P_C in V4In2CN (P-3m1, no. 164) (1 of 4 replaced) was studied in SOGGA, where its density of states within about 0.4 eV of the Fermi level equals 0.798 states/eV per atom.
Within PBEsol, the (100) surface plane of AuAsTe (C2/m, no. 12) (slab thickness = 11.5 Å) is found to have a surface energy of 0.49 J/m2.
Within PBEsol+DMFT, v_Ni^× (6-fold site) in AuNi5Te8 (gold nickel telluride) (I-4m2, no. 119) (28-atom supercell) is found to have a largest lasting moment of a d shell in the paramagnet of 0.112 μB and a largest instantaneous moment of a d shell of 1.021 μB.
A neutral Ti vacancy (14-fold site) in ScTi4Rh5 (P4/mmm) (40-atom cell, from the pure elements) was studied in r²SCAN, where its defect formation energy equals 1.71 eV.
KHI2 (I4/mcm, no. 140) was studied in PBEsol, where its elastic constant C33 equals 13.20 GPa, its elastic constant C44 equals 3.95 GPa, its Poisson's ratio (Hill average) equals 0.277, its longitudinal speed of sound in a polycrystal equals 2.271 km/s, its transverse speed of sound in a polycrystal equals 1.261 km/s and its elastic Debye temperature equals 129.9 K.
Within PBEsol, Al_Nb in potassium niobium oxide (Pm, no. 6) (1 of 8 replaced) (remark: doubtful: the cells may differ in a second way, such as a distortion that only some of them made, so their differences needn't come from the stated change) is found to have a lattice constant a of 3.993 Å, a lattice constant b of 3.965 Å and a lattice constant c of 3.968 Å.
Within BEEF-vdW, Nb2MnSi2 (niobium manganese silicide) (P4/mbm, no. 127) (remark: not the ground state) is found to have a net moment of 0.54 μB/atom.
The (10-10) surface plane of Na3Ba3AsSb2 (P-62m, no. 189) (slab thickness = 21.6 Å) was studied in PBEsol, where its ionization energy equals 2.84 eV.
A neutral Ti vacancy in Ti2RuB2 (P4/mbm) (30-atom cell, from the pure elements) was studied in HSE06 (remark: doubtful: it includes the strain energy of another functional's geometry), where its defect formation energy equals 6.02 eV.
Within r²SCAN+D3(BJ), a neutral Nb interstitial in TaNbN (P-3m1) (24-atom cell, from the pure elements) is found to have a defect formation energy of 9.24 eV.
The (001) surface plane of Na2Cu2ZrS4 (sodium copper zirconium sulfide) (C2/m, no. 12) (slab thickness = 13.0 Å) was studied in SevenNet-0+D3(BJ) (machine-learned potential), where its surface energy equals 0.50 J/m2.
The (100) surface plane of AgZnVO4 (silver zinc vanadium oxide) (I-4, no. 82) (slab thickness = 12.6 Å) was studied in HISS, where its calculated smallest direct gap equals 4.702 eV.
V_K^× in K2BaTa3O9 (potassium barium tantalum oxide) (P-3m1, no. 164) (30-atom supercell) was studied in r²SCAN, where its density of states within about 0.4 eV of the Fermi level equals 0.125 states/eV per atom.
Within rVV10, I_Te (next to 3 W) in WMoSe2Te2 (Pmm2, no. 25) (1 of 8 replaced) is found to have a substitution energy of 0.63 eV.
Se substituting for Ge in kesterite Cu2ZnGeS4 (I-4) (1 in 4) was studied in PET-OMat-S+D3(BJ) (machine-learned potential), where its substitution energy equals 2.61 eV.
Rb4TeSSe4 (Cm, no. 8) was studied in MS0, where its volume equals 36.0 Å³/atom.
Hf3Ti2TaN6 (C2/m) was studied in PBEsol, where its density of states within about 0.4 eV of the Fermi level equals 0.378 states/eV per atom, its shear modulus (Hill average) equals 178.9 GPa, its Young's modulus (Hill average) equals 446.1 GPa, its Poisson's ratio (Hill average) equals 0.247, its longitudinal speed of sound in a polycrystal equals 6.736 km/s and its transverse speed of sound in a polycrystal equals 3.905 km/s.
The (10-11) surface plane of intermetallic Ni6Zn8Ga (R-3, no. 148) (slab thickness = 11.1 Å) was studied in HSE06, where its calculated band gap equals 0.00 eV.
Mg_Ca^× in intermetallic Ca4MgAg3 (P4/mmm, no. 123) (32-site supercell, all Δμ = 0 relative to the elemental phases) was studied in PET-MAD-S 1.6 (machine-learned potential), where its defect formation energy equals 0.37 eV.
Within HSE06, Ca_Ba in intermetallic Ba3Pt4Sn4 (I-42m, no. 121) (1 of 9 replaced) is found to have a density of states within about 0.4 eV of the Fermi level of 0.509 states/eV per atom.
Within r²SCAN+D3(BJ)-ATM, Ga_Si in HfSn2SiO8 (I-4m2, no. 119) (1 of 4 replaced) is found to have a substitution energy of 5.65 eV.
Within HSE06, the (11-20) surface of YZrP2 (R-3m) (13.3 Å film) is found to have a density of states within about 0.2 eV of the Fermi level of 0.361 states/eV per atom.
Within HSE06, a (010) film of Co2Ni3As2 (about 11 Å thick (on the ordered crystal's own axes), with Ru for the outermost Co) (remark: doubtful: the cells may be in different spin or electronic states, so their differences needn't come from the stated change) is found to have a density of states within about 0.2 eV of the Fermi level of 0.528 states/eV per atom.
MgZnBiSbN4 (Pc) was studied in HSE06, where its volume equals 14.8 Å³/atom.
intermetallic CrMnAl2 (P4mm, no. 99) was studied in PET-OMat-S (machine-learned potential), where its energy of formation equals -0.20 eV/atom.
Within r²SCAN-L, Bi_Sb in NiAs-type cobalt monoantimonide (P63/mmc, no. 194) (1 of 16 replaced) (remark: doubtful: it includes the strain energy of another functional's geometry) is found to have a substitution energy of 0.80 eV.
intermetallic CuAgAl12 (C2/m, no. 12) was studied in PET-OMAD-S (machine-learned potential), where its energy of formation equals -0.02 eV/atom.
Within BLYP, the (11-20) surface plane of wurtzite cadmium(II) oxide (P63mc, no. 186) (slab thickness = 14.5 Å) is found to have an electron affinity of 5.12 eV.
Within MVS, intermetallic Hf4Pd (I4/mmm, no. 139) is found to have a density of states within about 0.2 eV of the Fermi level of 0.786 states/eV per atom.
La3In2Ga2 (C2/m) was studied in r²SCAN, where its density of states within about 0.2 eV of the Fermi level equals 0.723 states/eV per atom.
Within LDA, the (001) surface plane of Ba3In2Ge4 (barium indium germanide) (C2/m, no. 12) (slab thickness = 17.4 Å) is found to have a work function of 3.82 eV.
Within HSE06, intermetallic CoNi2Al4 (R-3m, no. 166) is found to have a calculated band gap of 0.00 eV.